Calculated properties

TiSnPb2O6 (space group P4/mmm, No. 123); GGA-PBE (remark: doubtful); electron effective mass 0.75 m_e